Simulation summary

We ran r²SCAN on HSE06 geometries on a pair made of P replacing N and As replacing N in wurtzite GaN (charge +1, spin 1/2, about C1 symmetry, nucleus: Ga with 2 N at 1.87 Å, 1 P at 2.23 Å and 1 As at 2.30 Å, 2.3 Å from the atom with the most spin) (remark: the sign means little, as η is near 1) and found that its ⁶⁹Ga quadrupole coupling constant is 35.1 MHz. When a pair made of Zn replacing Ga and Ti replacing Ga in beta-Ga2O3 (charge +1, spin 1/2, on the Ga site with 4 O at a mean 1.84 Å and the Ga site with 6 O at a mean 2.00 Å, about C1 symmetry, nucleus: Ga with 4 O at 1.83 to 1.87 Å, 3.29 Å from the atom with the most spin) is calculated with DD-PBE0 on HSE06 geometries, the ⁶⁹Ga quadrupole coupling constant is 19.4 MHz and the Voronoi atomic spin population ρ is -0.002 electrons.